First-principles data

the (100) tetragonal BiCuSeO surface (P4/nmm, No. 129) (5.8 Å thick film) was studied in DFT (LDA), where its work function φ equals 4.18 eV. Within r2SCAN+D3(BJ), a sheet of Ga2SeS (Cm) (4 layers) (remark: doubtful) is found to have an IP of 5.37 eV. GeSiO4 (P21) was studied in DFT (PBEsol), where its average distance between Ge and its 4 nearest neighbours equals 1.749 Å. trigonal RuCo2 (P-3m1, No. 164) was studied in LAK (remark: not the ground state), where its magnetic moment per atom equals 1.63 μB/atom. Within r2SCAN+D3(BJ)-ATM, a neutral Sc-site vacancy (VSc) (site 1 of 2) in rhombohedral ordered Sc0.75Al0.25N (R-3m, No. 166) (32-atom simulation cell, with respect to the elemental phases) (remark: doubtful) is found to have a defect formation enthalpy ΔH_f of 10.54 eV. A neutral Zn antisite on the Cd site (ZnCd) in tetragonal ordered Cd0.5Zn0.5S (P-4m2, No. 115) (32-atom simulation cell, with respect to the elemental phases) was studied in WC (remark: doubtful: it includes the strain energy of another functional's geometry), where its defect formation enthalpy ΔH_f equals -0.26 eV. Within DFT (PBEsol), rhombohedral GaBSb2 (R3m, No. 160) is found to have a formation energy per atom of 0.29 eV/atom. orthorhombic Sc3BiO4S2 (Amm2, No. 38) was studied in MACE-MPA-0 (machine-learned potential), where its formation energy per atom equals -2.49 eV/atom. the (10-10) rhombohedral ordered Sc0.5Ga0.5N surface (R-3m, No. 166) (3.6 Å thick film) was studied in DFT (PBEsol), where its calculated energy band gap equals 0.63 eV. Within DFT (PBE), the (010) orthorhombic Mo2C surface (12.1 Å thick film) is found to have a density of electronic states g(E) within roughly 0.2 eV on either side of the Fermi level of 0.659 states/eV per atom. Within PET-OMAD-S (machine-learned potential), the (010) orthorhombic TaWMo surface (Amm2, No. 38) (9.0 Å thick film) is found to have a surface energy γ of 3.12 J m-2. Within DFT (PBE), the (100) orthorhombic LiC surface (Immm, No. 71) (5.4 Å thick film) is found to have an IP of 5.94 eV.